Calculated properties

Formula & Symmetry & System & Functional & Remark & Result \\
\hline
barium cadmium gallium germanide BaCdGaGe$_{2}$ & I$\bar{4}$m2 & - & PET-MAD-S 1.6 (machine-learned potential) & doubtful: it relaxed to a cell whose proportions differ from the given one's by over 8% & lowest optical phonon at the zone centre (negative if imaginary) 27.31 cm⁻¹ \\
intermetallic YSc$_{2}$In$_{3}$ & P4/mmm & - & DFT-PBEsol & - & lowest optical phonon at the zone centre (negative if imaginary) 79.90 cm⁻¹; resistivity from phonons at 300 K (in the basal plane) 36.92 μΩ cm; resistivity from phonons at 300 K (along c) 50.54 μΩ cm; electron-phonon coupling constant λ 0.216; electrons' mean free path at 300 K 7.299 nm \\
CoNi2Ga3 & P4/mmm & - & r2SCAN+rVV10 & - & density of states within about 0.2 eV of the Fermi level 0.475 states/eV per atom \\
Cu2Ga4As2SeS3 & C2 & - & DFT (r2SCAN) & - & formation energy -0.58 eV per atom \\
BaSbO$_{3}$ & C2/m & - & MACE-MPA-0 (machine-learned potential) & - & lowest optical phonon at the zone centre (negative if imaginary) 21.99 cm⁻¹ \\
intermetallic NbAuAl$_{2}$ & P4/mmm & - & DFT-PBEsol & - & formation energy -0.31 eV per atom \\
ordered Hf$_{0.5}$Zr$_{0.5}$Hg & P4mm & - & hybrid DFT (HSE06) & - & volume 21.5 Å³ per atom \\
potassium lithium zinc telluride KLiZnTe$_{2}$ & P3m1 & - & LDA+U & - & calculated smallest direct gap 0.835 eV \\
intermetallic Ag$_{3}$Ga & P$\bar{6}$m2 & - & DFT (r2SCAN) & - & density of states within about 0.2 eV of the Fermi level 0.244 states/eV per atom; mean Fermi velocity 10.68 10⁵ m/s; shear modulus (Hill average) 29.24 GPa; Young's modulus (Hill average) 79.79 GPa; elastic constant C11 132.5 GPa; elastic constant C12 82.00 GPa \\
intermetallic CaMg$_{2}$Al$_{2}$ & I4/mmm & - & DFT (LDA) & - & formation energy -0.12 eV per atom \\
titanium ruthenium arsenide TiRuAs & P$\bar{6}$2m & - & DFT (r2SCAN) & - & formation energy -0.79 eV per atom \\
barium silver gold phosphide Ba$_{2}$AgAuP$_{2}$ & P$\bar{6}$m2 & same cell size and shape as Ba$_{2}$AgAuAs$_{2}$ & DFT-PBEsol & - & density of states within about 0.2 eV of the Fermi level 0.030 states/eV per atom \\